{"formula": "HfTi2SnS8", "sg": "P3m1", "case": "at 2 GPa", "xc": "HSE06+D3", "electron effective mass [m0]": 0.86}
{"formula": "C30H20", "sg": "P-1, no. 2", "xc": "HSE06+D3", "V/N [Å³ per atom]": 10}
{"formula": "VHfO4", "sg": "I4_1md, no. 109", "case": "+0.5% axial strain in the [100] direction", "xc": "DFT (PBEsol)", "density of states N(E) averaged over approximately EF ± 0.4 eV [states/eV per atom]": 0.359, "electron spin polarization in an energy window around EF [%]": 93.86, "maximum local spin moment [μB]": 0.992, "E_strain [meV per atom]": 0.289, "applied uniaxial stress (σ > 0 for tension) [GPa]": 1.996}
{"formula": "Lu3CP", "sg": "Cmcm, no. 63", "case": "in the Sc3CP lattice", "xc": "DFT (PBEsol)", "density of states N(E) averaged over approximately EF ± 0.2 eV [states/eV per atom]": 0.687, "GH [GPa]": 72.39, "VRH Young's modulus [GPa]": 189.4, "Voigt-Reuss-Hill Poisson ratio ν_VRH": 0.308, "longitudinal wave velocity of the polycrystalline aggregate [km s⁻¹]": 4.720, "vt (polycrystal) [km s⁻¹]": 2.486}
{"formula": "InTeF", "sg": "P-1, no. 2", "xc": "DD-RSH-CAM", "calculated direct gap Eg,dir [eV]": 1.859}
{"formula": "RbCrI3", "sg": "C2/m", "case": "spins alternating (001) planes", "xc": "DFT (PBEsol)", "maximum local spin moment [μB]": 3.551, "energy relative to the FM-initialized state [meV per Cr atom]": 2.84}
{"formula": "Pb2MgZnSe4", "sg": "Pmmm", "xc": "MACE-MPA-0 (machine-learned potential)", "remark": "without LO-TO splitting", "highest phonon wavenumber at q = 0 (without LO–TO splitting) [cm^-1]": 168}
{"formula": "zincblende magnesium selenide", "case": "+3% biaxial strain parallel to (001), zero out-of-plane strain", "observed": "unstrained MgSe (rock salt, Fm-3m): refractive index = 2.44 (at 589 nm)", "xc": "mTASK", "energy at which optical absorption first reaches 10 per micrometre [eV]": 6.472, "reflectivity R(λ = 589 nm) [%]": 8.366, "n(589 nm)": 1.814, "extinction coefficient at 589 nm": 0.000, "n(193 nm)": 2.417, "extinction coefficient at 193 nm": 0.146}
{"formula": "manganese(II) selenide", "sg": "P6_3/mmc, no. 194", "xc": "TM", "remark": "not the ground state", "net magnetic moment μ [μB per atom]": 2.2}
{"formula": "double perovskite tricalcium tungstate", "case": "+2.4% axial strain in the [100] direction", "xc": "DFT (PBEsol)", "remark": "doubtful", "direction-averaged hole mass mh (harmonic mean) [m0]": 3.695}
{"formula": "Pd9FeTi2", "sg": "P4/mmm, no. 123", "case": "+4.5% shear deformation between [001] and [100]", "xc": "CHGNet 0.3.0 (machine-learned potential)", "E_strain [meV per atom]": 4.559, "τ [GPa]": 2.219}
{"formula": "bcc niobium metal", "case": "-2% axial strain in the [001] direction", "observed": "unstrained Nb (Im-3m): band gap = 0 eV (a metal, no gap)", "xc": "rev-vdW-DF2", "calculated band-gap energy [eV]": 0.0}
{"formula": "Cu4As6N12O", "sg": "I-43m, no. 217", "xc": "r2SCAN meta-GGA", "maximum local spin moment [μB]": 0.545}
{"formula": "Ga2Mg2S2Se3", "sg": "P-3m1, no. 164", "xc": "r2SCAN+rVV10", "calculated band-gap energy [eV]": 1.2}
{"formula": "Sr2Pd2Al", "sg": "Fdd2", "case": "+2% biaxial strain in the (001) plane", "xc": "r2SCAN meta-GGA", "longest Pd–X distance (X = first-shell neighbor) [Å]": 2.590, "out-of-plane strain normal to (001) [%]": -1.761}
{"formula": "Co4NbTi2Ge4", "sg": "Immm, no. 71", "case": "biaxial ε∥ = +0.75%, (010) plane", "xc": "r2SCAN meta-GGA", "density of states N(E) averaged over approximately EF ± 0.4 eV [states/eV per atom]": 0.691, "E_strain [meV per atom]": 1.642, "mean in-plane stress (negative in compression) [GPa]": 2.561}
{"formula": "CuGaSi2O6", "sg": "R3", "case": "-1% biaxial strain in the (0001) plane", "xc": "rSCAN", "electron effective mass [m0]": 0.38}
{"formula": "SnKRbCl6", "sg": "I-4, no. 82", "xc": "PET-OMAD-S+D3(BJ) (machine-learned potential)", "GH [GPa]": 7.78, "VRH Young's modulus [GPa]": 20.55, "C11 [GPa]": 34.82, "C12 [GPa]": 7.84, "C13 [GPa]": 16.08, "C33 [GPa]": 23.06}
{"formula": "MgMn5Te6", "sg": "P3m1", "xc": "r2SCAN meta-GGA", "V/N [Å³ per atom]": 33}
{"formula": "Sn3VSe5Te3", "sg": "P3m1, no. 156", "xc": "rVV10", "density of states N(E) averaged over approximately EF ± 0.4 eV [states/eV per atom]": 0.571, "electron spin polarization in an energy window around EF [%]": 33.66, "maximum local spin moment [μB]": 1.625}
{"formula": "SnAu5Mg", "sg": "P4/mmm, no. 123", "xc": "PET-OMat-S (machine-learned potential)", "V/N [Å³ per atom]": 20}
{"formula": "FeSeO", "sg": "P21/c", "case": "+2.4% biaxial strain in the (100) plane", "xc": "DFT (PBEsol)", "E_strain [meV per atom]": 15.04, "mean in-plane stress (negative in compression) [GPa]": 8.278}
{"formula": "SrB2S4", "sg": "R-3, no. 148", "xc": "PET-MAD-S 1.6 (machine-learned potential)", "C44 [GPa]": 4.22, "Voigt-Reuss-Hill Poisson ratio ν_VRH": 0.339}
{"formula": "Sn3In5AuCo3", "sg": "Cm, no. 8", "xc": "HSE06 hybrid DFT", "V/N [Å³ per atom]": 20}